Compound & Symmetry & Case & Theory & Remark & Result \\
\hline
polar orthorhombic (Pca21) Hf0.5Zr0.5O2 with Sc on 12.5% of the cation sites and Mo on 6.25% of the cation sites & - & stress-free, one quasi-random Hf13Zr13Sc4Mo2O64 cell & GGA-PBEsol & not checked against measurements & a-axis lattice constant 5.244 Å; cell length b 5.019 Å; unit-cell parameter c 5.046 Å \\
CHCHCHCHCCHCH on Al/Cu-terminated η2-CuAl(001) (axis setting b < c < a) & - & - & rev-vdW-DF2 & this method missed its lab check & ΔE$_{form}$ (ref. CH$_{4}$(g) and H$_{2}$(g)) 8.11 eV \\
one Re adatom on unpassivated Si(100) with buckled Si–Si dimers in a p(2×2) arrangement & - & surface reaction allowed & rev-vdW-DF2 & the same calculation in r2SCAN+rVV10 missed its lab check; an atom lies within the surface; another search's cluster is lower in this method; it reacts with the surface, and a lower structure may well be missing & energy released on adsorbing a free atom from vacuum (positive if exothermic) 7.71 eV \\
bare β-Ga2O3(010) & - & ordered monolayer of C6H6O (R-OH → RO* + H*, R = phenyl, H* on a surface anion), 4.37 molecules per nm², 3 per cell & optB88-vdW on rev-vdW-DF2 geometries & not checked against measurements; the uncoated surface has a lower, rebuilt form & SAM formation energy per molecule vs the unfunctionalized surface and gas-phase precursor (negative if exothermic) -2.27 eV \\
α-quartz SiO2(10-10) with 7.6 vicinal silanols per nm² & - & etch step (*O)2Si(OH)2 + H2O(g) → (*O)Si(OH)3 + *OH (H2O breaking the Si-O back bond; once the site has reacted with 1 H2O), 1.31 nm² cell & HSE06-D3(BJ)//r2SCAN+rVV10 & not checked against measurements & binding energy of the reactant to the surface (negative if bound) -0.65 eV; E(product) − E(separated reactants) 0.03 eV; reaction energy from separated reactants to product at the most favorable site found -0.31 eV \\
BeTe & F-43m & intrinsic stacking fault on (111), repeated every 46 Å & HSE06 on r2SCAN geometries & a shift away from the gap comes only from the repetition & calculated band gap reduction -0.014 eV; ΔE$_{VBM}$ (E$_{VBM}$ minus that of the perfect crystal) 0.021 eV; conduction-band-edge shift with respect to the defect-free crystal, ΔE$_{CBM}$ 0.035 eV \\
zinc blende GaP & - & gallium antisite on the phosphorus site (GaP), charge 0, spin 1, about C3v symmetry, nucleus: P with 4 Ga at 2.36 to 2.37 Å, 3.86 Å from the atom with the most spin, mean of 6 alike & HSE & the ground state is unsure & N↑ − N↓ in the atom's Voronoi cell 0.064 electrons; N$_{s}$↑ − N$_{s}$↓ in the atom's PAW sphere 0.004 electrons; p-projected spin magnetization within the atom's PAW sphere 0.035 electrons; integrated d spin density inside the atomic PAW sphere 0.002 electrons \\
one N2 molecule on free-standing graphene with a divacancy whose 4 rim atoms are replaced by N & - & at the transition state for passing through & r2SCAN+rVV10 & the gas bonds to the opening on its way, and may stay there; the molecule splits and forms again on the way & distance d$_{CM}$ along the surface normal from the sheet's mid-plane to the centre of mass 0.57 Å; lateral dist. from CoM to defect center 0.19 Å; acute inclination of the molecular axis to the sheet normal 56 °; Bader charge of the molecule -0.12 e; minimum molecule-to-sheet N–N distance 1.43 Å; N-N bond length in the molecule 1.360 Å \\
amorphous HfO$_{2}$ (6.7 OH per nm²) after substitution of Cl for OH at 3.3 per nm² & - & recoil ejection of HfCl from the surface, HfCl (bridging ligands included) given a 14.33 eV kick normal to and out of the surface, 5 Hf-O, 1 Hf-Cl and 1 Cl-Hf bonds to the surface, Hf lying 3.39 Å below the top atom, 1.19 nm² lateral cell, 0 K, one MD run & r2SCAN molecular dynamics & may be off, as the trajectory didn't conserve energy well; a learned potential made the glass & polar emission angle of HfCl$_{2}$(OH)$_{2}$ on clearing the surface 38 °; translational kinetic energy of HfCl$_{2}$(OH)$_{2}$ parallel to the surface at the moment of escape 0.33 eV; KE_rot + KE_vib of HfCl$_{2}$(OH)$_{2}$ as it clears the surface 2.51 eV; slab kinetic energy as HfCl$_{2}$(OH)$_{2}$ clears the surface 2.48 eV; largest slab-atom displacement at the moment the ejected HfCl$_{2}$(OH)$_{2}$ comes clear 1.35 Å \\
pristine Cu(111) & - & N atom (bonded to C and Mo) of intact adsorbed Mo(NtBu)2(NMe2)2, adsorbed at a surface density of 0.67 × 10¹⁴ per cm² & RPBE ΔSCF on r2SCAN+rVV10 geometries & its lab check passed, but had no case like this; a charge-transfer final state, so the main line may lie higher & N 1s core-level binding energy relative to E$_{F}$ (calibrated against one experimental peak) 397.25 eV \\
amorphous indium-zinc oxide (5:1 In:Zn) & - & O atom (of a hydroxyl; neighbours In at 2.15 Å (which has 5 O), In at 2.23 Å (5 O), In at 2.44 Å (6 O); H at 0.983 Å; 0.98 Å from the defect) at interstitial H (charge +1; as a hydroxyl; nearest metals In at 2.6 Å, In at 2.8 Å, In at 2.9 Å, In at 2.9 Å and In at 3.1 Å) & r2SCAN with half a core hole & such values missed their lab check; a learned potential made the glass & O K-edge absorption onset shift relative to the same atom without the defect 2.36 eV; O K-edge XAS spectral centroid relative to that of the same atom in the absence of the defect 1.45 eV \\
gaseous acac & - & name: the neutral radical of the acetylacetonato ligand & binary-encounter-Bethe (BEB) theory on G0W0 levels//ωB97X-D3(BJ) & not checked against measurements & electron-impact total ionization cross section (TICS) at 12 eV 0.337 Å²; electron-impact total ionization cross section (TICS) at 15 eV 1.24 Å²; electron-impact total ionization cross section (TICS) at 20 eV 4.19 Å²; electron-impact total ionization cross section (TICS) at 30 eV 9.01 Å²; electron-impact total ionization cross section (TICS) at 50 eV 13.5 Å²; electron-impact total ionization cross section (TICS) at 70 eV 14.7 Å² \\
product complex of the gas-phase ligand exchange Ni(dmap)2 + AlH3 → NiH(dmap) + AlH2(dmap) & - & singlet; dmap: 1-dimethylamino-2-propoxide & ωB97X-D3(BJ) & spin-contaminated & O–Al Mayer BO (additional inter-reactant bond) 0.65; Hirshfeld fragment charge (first reactant) 0.05 e \\
a-InGaZnO (In:Ga:Zn = 2:3:1) & - & O atom (bonded to 2 In and 1 Ga; 2.93 Å from the defect) at an O vacancy holding two H (charge 0; as two H on metals; the missing O was bonded to 1 In and 2 Ga; nearest metals Ga at 2.0 Å, In at 2.1 Å, Ga at 2.5 Å, In at 3.0 Å and Ga at 3.4 Å) & r²SCAN & not checked against measurements; a learned potential made the glass; with the core hole its sign may differ & O 1s XPS binding energy shift (initial-state approximation) referenced to the mean of all O sites in the defect-free film -0.12 eV; ΔE$_{B}$(O 1s, initial state) with respect to the same site in the defect-free cell 0.30 eV \\
gaseous Sn((CH3)3CNH)Cl & - & - & ωB97X-D3(BJ) & - & dipole moment μ 3.75 D \\
*(CH3)2NNH2 → *CH3N(CH2)NH2 + *H on C6H6*-precovered Mo(110), 1.7 C6H6* nm⁻² & - & in-plane cell area 1.75 nm² & harmonic transition-state theory on RPBE//rev-vdW-DF2 & may be too fast, as any rise to the separated fragments isn't counted & log10 of the rate constant of the forward reaction in s⁻¹ at 200 °C 8.4; log10 of the rate constant of the forward reaction in s⁻¹ at 300 °C 9.2; log10 of the rate constant of the forward reaction in s⁻¹ at 400 °C 9.7 \\
aqueous [Hf(C$_{2}$H$_{2}$O$_{3}$)(H$_{2}$O)$_{6}$]²⁺ ion & - & dodecahedral, singlet, ligand bound by 1 alcohol O and 1 carboxyl O; ligand, in any protonation state: glycolate & ωB97M-V/SMD//B3LYP-D4 with no outer waters & - & WBI for Hf–O (ligand alcohol donor) 0.85; Hf–O(carboxyl) Wiberg bond index 0.53; smallest WBI between Hf and a coordinated water molecule 0.32; highest WBI among the Hf–H2O bonds 0.40 \\
pristine Co(0001) & - & O atom (bonded to 2 O) of intact adsorbed O3, adsorbed at a surface density of 1.19 × 10¹⁴ per cm² & r2SCAN ΔSCF on r2SCAN+rVV10 geometries & not checked against measurements; at best metastable, as a reacted form is lower & core-level O 1s binding-energy shift (relative to O bonded to 2 O in gaseous O3, after adding the adsorbate-free surface's work function) -9.69 eV; initial-state part of the O 1s shift (relative to O bonded to 2 O in gaseous O3, after adding the adsorbate-free surface's work function) -4.43 eV; final-state (screening) part of the O 1s shift (relative to O bonded to 2 O in gaseous O3, after adding the adsorbate-free surface's work function) -5.26 eV \\
rock salt MgO & - & boron on the magnesium site neighboring nitrogen on the oxygen site (BMg–NO), charge 0, Cs symmetry, local vibrational mode: the 3rd highest of 4 & r²SCAN & its lab check passed, but had no case like this & harmonic wavenumber shift Δν for ¹⁵N-for-¹⁴N substitution at the defect's nitrogen atom -8.1 cm^-1; Δω$_{harm}$ (¹¹B→¹⁰B at defect B) 4.3 cm^-1 \\
a-InGaZnO (In:Ga:Zn = 4:1:1) & - & O atom (neighbours In at 2.11 Å (which has 5 O), In at 2.15 Å (5 O), In at 2.19 Å (6 O); 2.65 Å from the defect) at an O vacancy with one H 2.0 Å away (charge 0; as H on metal; the missing O was bonded to 3 In and 1 Zn; the metals nearest to the vacant site are In at 1.9 Å, Ga at 1.9 Å, In at 2.5 Å, In at 3.0 Å and Zn at 3.0 Å) & HSE06 on r2SCAN geometries & not checked against measurements; a learned potential made the glass; the structure isn't a minimum in HSE06; it may ionize in a larger cell; this form is never the stable one in HSE06 & isotropic hyperfine interaction constant of the ¹⁷O nucleus -34.9 MHz; principal ¹⁷O HFCC (smallest in magnitude) -21.1 MHz; intermediate-magnitude ¹⁷O A-tensor principal component -21.4 MHz; ¹⁷O hyperfine coupling A$_{zz}$ (largest-magnitude principal value) -62.3 MHz \\
hydroxylated hexagonal La$_{2}$O$_{3}$(0001) (10.0 OH/nm²) & - & surface O atom (bonded to 3 La, and to Si of the adsorbate; 0.2 Å below the adsorbate-free surface's top heavy atom) beside the adsorbed product of the step O-H* + Si2Cl6 → O-Si(SiCl3)Cl2* + HCl (SiCl3 = trichlorosilyl), adsorbed at a surface density of 0.83 × 10¹⁴ per cm² & r2SCAN+rVV10 & one of several forms of this termination; the surface is metastable, as it has a lower form; the product may have lower forms & shortest O–La bond length 2.52 Å; max. O-La bond distance 3.04 Å; oxygen–silicon bond distance to the adsorbate 1.59 Å \\
initially bare β-Si3N4(10-10), after adsorbing 4.5 HBr per nm² & - & removal of one surface atom as NH3(g), 1.32 nm² cell & HSE06//r2SCAN+rVV10 & not checked against measurements; a rebuilt layer, which a real surface needn't reach; an upper bound & energy of removal at the most favourable site found, using surface ligands where any are needed 6.74 eV \\
H at an interstitial site near the interface of h-BN on monolayer WSe$_{2}$ & - & 3.3 Å into the h-BN from interface 2, bonded to 1 N at charge +1, bonded to 2 B at charge -1 & HSE06+D3(BJ) & one site in one model & total spin magnetic moment (q = 0) 1 μ_B; nearest-neighbor distance of the H atom, to B, charge state 0 1.376 Å; IAO partial charge on H (charge state 0) 0.12 e; largest Hirshfeld-projected spin on any one atom, an H atom, charge state 0 0.29 μ_B \\
gas-phase dissociative ionization e⁻ + GaCl2(iPr-amd) → GaCl2⁺ + iPr-amd + 2 e⁻ & - & iPr-amd: N,N'-diisopropylacetamidinato & PBE0-D3(BJ)//ωB97X-D3(BJ) & not checked against measurements & thermochemical threshold at 0 K 12.34 eV \\